CH₃OH* → CH₃* + OH* on Al-terminated Al₃Ti(110); harmonic transition-state theory on rev-vdW-DF2 (remark: this method missed its lab check on barriers); log10 of the forward rate constant in s⁻¹ at 200 °C 2.5; log10 of the forward rate constant in s⁻¹ at 300 °C 4.4; log10 of the forward rate constant in s⁻¹ at 400 °C 5.8; log10(k_rev/s⁻¹) at 300 °C, per site at unit coverages -7.7; log10 of the reactive sticking coefficient at 300 °C -5.9
Si-decorated Σ7(321)/[1̄11] STGB in fcc-Rh, 1.23 solute atoms per nm²; r2SCAN meta-GGA (remark: this method missed its lab check); minimum segregation energy over all sites, relative to the most stable bulk Rh site (negative if bound) -0.86 eV
alpha-quartz SiO₂ in P3₂21, #154, Pt in an interstitial position (Ptᵢ), in its lowest form at each charge; HSE06 hybrid DFT (remark: energies and stresses disagree on it; not checked against measurements); d(E_T − E_V)/dp, +2/+1 level 46 meV/GPa; pressure coefficient of E_C − ε(+2/+1) 59 meV/GPa
WC in P6̄m2, #187, N randomly substituted for C, 2.9 per 100 lattice sites, or 6% of the C sites; DFT (PBEsol); typical N–N nearest-neighbor distance 5.16 Å; typical distance d(N–C) to the closest C atom 2.82 Å; typical distance d(N–W) to the closest W atom 2.19 Å; typical C–C nearest-neighbor distance 2.83 Å; typical distance d(C–W) to the closest W atom 2.18 Å; typical W–W nearest-neighbor distance 2.82 Å
a-In–Ga–Zn–O with cation ratio In:Ga:Zn = 10:1:1, O atom (bonded to 2 In, 1 Ga and 1 Zn; 2.78 Å from the defect) at an O vacancy holding two H (charge +2; as one H on metal and a hydroxyl; the missing O was bonded to 3 In and 1 Zn; nearest metals In at 1.9 Å, In at 2.3 Å, Zn at 2.6 Å, In at 2.8 Å and In at 3.4 Å); HSE06 on r²SCAN geometries (remark: such values missed their lab check; a learned potential made the glass); ¹⁷O quadrupolar coupling constant C_Q -3.26 MHz
a parallel bilayer of MoS2 in AbA BcB stacking, sites lettered from the bottom, anions in capitals, in an applied vertical field D/ε0, positive upward, atoms held fixed; DFT-LDA (remark: not checked against measurements); α_zz/ε_0 (out-of-plane electronic polarizability per area, from the slope of potential step vs. field) 10.36 Å
amorphous In-Ga mixed oxide with a molar In-to-Ga ratio of 3:1, O atom (bonded to 4 In at 2.14 to 2.28 Å), defect-free, quenched sample 3; HSE06 on r²SCAN geometries (remark: such values missed their lab check; a learned potential made the glass; the sign means little, as η is near 1); ¹⁷O quadrupolar coupling constant C_Q 1.62 MHz
low-density amorphous structure of InGaZnO₄ at 5.53 grams per cubic centimetre, O atom (bonded to 3 In and 1 Zn; 3.28 Å from the defect) at an O vacancy (charge +2; the missing O was bonded to 2 Ga and 3 Zn; nearest metals Zn at 2.1 Å, Ga at 2.2 Å, Zn at 2.4 Å, Zn at 2.4 Å and Ga at 2.8 Å); LAK on r²SCAN geometries (remark: such values missed their lab check; a learned potential made the glass; includes a lasting rearrangement of the glass); ¹⁷O quadrupolar coupling constant C_Q 1.49 MHz
Cl on O's site in amorphous In-Ga-Zn oxide (In:Ga:Zn = 2:1:2), at an O site originally bonded to Zn at 1.98 Å, In at 2.08 Å, In at 2.09 Å, Fermi level at the conduction band minimum, against ½Cl2 and ½O2; HISS (remark: a learned potential made the glass; not checked against measurements; one site in one model; the ion has left its site, so it's more like an interstitial near a neutral vacancy); E^f (q = -1) 2.01 eV
oxidation by aqueous HO₂⁻ of the Ge–Ge bond in germanium modeled as a Ge(GeH₃)₃–GeH₃ cluster, 3 further explicit waters, etchant at 1 mol/L, an alternative to the lowest path found, one-step oxidation; r²SCAN-D4/SMD//B3LYP-D4 (remark: this method missed its lab check; ωB97M-V's barriers for Ge and SiGe are far above those from measured etch rates); ΔG‡(25 °C, largest rise from reactants or any earlier minimum) 76.2 kJ/mol
4H-SiC in P6₃mc, #186, H–vacancy complex (Hᵢ–V_C), 4H polytype, charge +1, on the C site with 4 Si at 1.89 Å; r2SCAN meta-GGA; q_Bader(Si) for one atom 1.8 Å from the defect center (lower of 2 distinct values at this distance) 2.56 e; q_Bader(Si) for one atom 1.8 Å from the defect center (higher of 2 distinct values at this distance) 2.66 e; average partial charge from Bader analysis of 2 silicon atoms 2.2 Å away from the defect center 2.00 e; average partial charge from Bader analysis of 4 carbon atoms 2.8 Å away from the defect center -2.72 e; average partial charge from Bader analysis of 3 carbon atoms 3.0 Å away from the defect center -2.67 e; Q_C (Bader, single atom at r = 3.1 Å from the defect centre) -2.68 e
a-Al₂O₃ with an OH site density of 7.2 sites/nm², MoO2Cl2 adsorbed on a full inhibitor layer of HCOOH (bound by HCOOH + OH* → CHO2* + H2O; 4.5 per nm²), less one molecule per cell,, 1.11 nm² cell; r²SCAN+rVV10 (remark: not checked against measurements; one patch of a glass that a learned potential made; the slab has a lower form); molecular E_ads, negative for exothermic adsorption -0.91 eV
amorphous In-Ga mixed oxide with a molar In-to-Ga ratio of 1:2, Ga atom (with a share of the trapped electrons; neighbours O at 1.86, 1.87 and 1.90 Å; nearest metal Ga at 2.42 Å; 2.09 Å from the defect) at an O vacancy (charge 0; the missing O was bonded to 4 Ga; nearest metals Ga at 1.8 Å, Ga at 2.1 Å, Ga at 2.3 Å, Ga at 2.3 Å and Ga at 3.2 Å); HSE06 ΔSCF on r²SCAN geometries (remark: not checked against measurements; a learned potential made the glass); Ga 2p binding energy relative to the average for gallium in the defect-free film -0.46 eV
dissociation of adsorbed CH₃CH₂OH into adsorbed CH₃CH₂O and H on Ru(0001) with 1.3 preadsorbed ethylbenzene molecules per nm², 1.59 nm² cell, PhEt: ethylbenzene; harmonic transition-state theory on r²SCAN+rVV10//rev-vdW-DF2 (remark: the same calculation in rev-vdW-DF2 missed its lab check on clean surfaces' barriers); log10 of the forward rate constant in s⁻¹ at 200 °C 7.6; log10 of the forward rate constant in s⁻¹ at 300 °C 8.5; log10 of the forward rate constant in s⁻¹ at 400 °C 9.2; log10(k_rev/s⁻¹) at 300 °C, per site at unit coverages 1.5
amorphous Ga-Zn oxide (Ga:Zn = 2:1), O atom (bonded to 3 Ga and 1 Zn; to 2 Ga and 1 Zn without the defect; 2.13 Å from the defect) at an O vacancy holding one H (charge +1; as H on metal; the missing O was bonded to 3 Ga; nearest metals Ga at 1.8 Å, Ga at 2.0 Å, Ga at 2.3 Å, Zn at 3.2 Å and Ga at 3.3 Å); r2SCAN meta-GGA (remark: not checked against measurements; a learned potential made the glass; without the cell's charged background, about 0.2 eV higher per unit of positive charge; with the core hole its sign may differ); ΔE_B(O 1s, initial state) with respect to the pristine-film O average 0.45 eV; ΔE_B(O 1s, initial state) with respect to the same site in the defect-free cell 0.77 eV
OSG (SiCOH) with one methyl group per three Si atoms (modeled as Si₃₀C₁₀O₅₅H₃₀), one CO2 molecule, at one cell's lowest site, centred 2.32 Å from the nearest atom of the undisturbed glass, closest contact O to H 2.48 Å; r²SCAN on r²SCAN+rVV10 geometries (remark: not checked against measurements; the glass is a bond-switching model); ΔE_sol (free gas → dissolved state, negative if exothermic) -0.16 eV
TaI₃_ads → TaI₂_ads + I_ads on aluminum-terminated Al₃Ta(110); r²SCAN+rVV10//rev-vdW-DF2 (remark: this method puts whole depositions too far uphill); surface reaction energy ΔE, each adsorbate in its own cell 0.00 eV
cyclic adsorbate cyclo[C(CCH)CCCHCH] on an Ir(211) slab; rev-vdW-DF2; minimum adsorbate–surface C–Ir distance 1.99 Å; longest intra-adsorbate C-C bond length 1.48 Å
gaseous YCp3, name: tris(cyclopentadienyl)yttrium; r²SCAN-D4//ωB97X-D3(BJ) (remark: not checked against measurements; more diffuse functions might bind the anion more); adiabatic electron affinity 0.48 eV; anion vertical electron detachment energy (VEDE) 0.40 eV
Dy-doped rocksalt AlN with 4.17% of the cation sites substituted, stress-free, one quasi-random Al46Dy2N48 cell; r2SCAN meta-GGA (remark: not checked against measurements); lattice parameter a 4.092 Å
Pd(111) slab with a single Hf-for-Pd substitution at 4.5 Å depth; rev-vdW-DF2; z(Hf) − z(top atoms of clean surface) -4.47 Å; off-site relaxation distance of hafnium 0.04 Å; Hf–Pd nearest-neighbour distance 2.75 Å; net Bader charge of Hf 1.71 e; largest atomic displacement in the host lattice 0.06 Å
a free-standing (101) film of 6 cation layers cut from tetragonal (P42/nmc) Hf0.5Zr0.5O2, indexed on a 3.6 × 3.6 × 5.2 Å cell, Hf and Zr in alternate planes, bare, doped with 1 Ge for Hf per 45 Å² cell, dopants in the outermost cation layer; r²SCAN+rVV10 (remark: this method missed its lab check); segregation energy from the film's middle (negative if favorable) 0.039 eV per Ge
diamond cubic Si in Fd-3m, Li on Si's site, with the pure elements as reservoirs; r²SCAN with HSE06 band edges (remark: not checked against measurements); ΔH_f (E_F = E_VBM + E_g/2) 3.11 eV; stable charge state q at midgap E_F 0.00 e
amorphous In-Zn mixed oxide with a molar In-to-Zn ratio of 1:1, O atom (neighbours Zn at 1.96 Å (which has 4 O), Zn at 2.02 Å (4 O), In at 2.26 Å (5 O), In at 2.27 Å (6 O); 2.52 Å from the defect) at an O vacancy (charge +2; the missing O was bonded to 2 In and 1 Zn; nearest metals In at 2.1 Å, Zn at 2.2 Å, In at 2.3 Å, Zn at 2.9 Å and In at 2.9 Å), 1 eV broadening, energy scale calibrated to ZnO's measured peak; r²SCAN with half a core hole (remark: not checked against measurements; a learned potential made the glass); X-ray absorption cross-section σ at O K-edge peak 1 of 3 1.05 Mb; O K-edge absorption cross section at the 2nd of 3 peaks 1.17 Mb; O K-edge XANES intensity at the top of peak 3 of 3 (as a cross section) 0.44 Mb
initially bare Mo(110), after adsorbing 4.8 H per nm², reaction H(g) → H(surface), 0.84 nm² cell; r²SCAN+rVV10 (remark: this method missed its lab check); integral reaction energy at this coverage, averaged from zero coverage -3.17 eV
short-circuited V(110)/ZrO₂(001)/V(110) capacitor with a polar Pca2_1 film, 8 cation planes thick, bcc V strained to fit the film, abrupt single-domain model, polarization counted from cubic fluorite; r²SCAN+rVV10 (remark: not checked against measurements; a band edge is near the Fermi level in r2SCAN+rVV10, so carriers may spill into the film); polarisation along the film normal at mid-thickness as a proportion of its bulk value 86 %
ZrO₂ (polar orthorhombic Pca2₁) doped with Al on 6.25% of the cation sublattice and charge-balanced by vacancies on 1.56% of O sites, stress-free, one quasi-random Zr30Al2O63 cell, single domain, axis 1 the long one and 3 along the polarization as counted from fluorite; DFT-LDA (remark: not checked against measurements); elastic tensor component C44 65 GPa; elastic tensor component C55 43 GPa; elastic tensor component C66 99 GPa
zinc-blende ZnSe in F4̄3m, #216, H in an interstitial position (Hᵢ), in the lowest form on its migration path; r2SCAN meta-GGA (remark: not checked against measurements); trace of the relaxation volume tensor for q = +1, E_F at the VBM 15.3 Å^3; relaxation volume of the defect with charge +1, electron chemical potential at the CBM 25.8 Å^3
breakup of surface-bound SiBrCH₃ into surface-bound SiCH₃ and Br fragments on (021)-oriented, Si-terminated C49 TiSi₂ (crystal axes chosen so that a < c < b); rev-vdW-DF2 (remark: this method missed its lab check; the saddle is mainly another motion than the bond's breaking); activation energy from the adsorbed reactant 0.30 eV
adjacent V_W–H_ad pair in a free-standing 2H-WSe₂ monolayer; HSE06 hybrid DFT (remark: the spin is unsure; may be a broken-symmetry spin state; such sites, shapes and spins missed their lab check); net spin polarization N_↑ − N_↓ in the -1 charge state 0.0 μ_B
bare monoclinic-phase HfO₂ (1̄11) substrate, surface Hf atom (bonded to 6 O, and to S of the adsorbate; 1.3 Å below the adsorbate-free surface's top heavy atom) beside reacted EtSH (split into C2H5S (on Hf) and H (on O)), coverage 0.76 per nm²; HSE06 ΔSCF on r²SCAN+rVV10 geometries (remark: its lab check passed, but had no case like this; its calibration, in a metal, may not carry over; other products may be lower; less sure for a transition metal in a compound); Hf 4f7/2 binding energy (referenced to the vacuum level of the adsorbate-free surface, calibrated to one measured line) 21.35 eV
the gas-phase reaction TiBr4 + H2S → TiBr3(SH) + HBr; ωB97M-V//PBE0-D3(BJ) (remark: not checked against measurements); heat of reaction at 298 K (ΔH, negative if exothermic) 53.1 kJ/mol; ΔG (298 K, 1 bar) 47 kJ/mol; ΔG (500 K, 1 bar) 42 kJ/mol; ΔG (700 K, 1 bar) 37 kJ/mol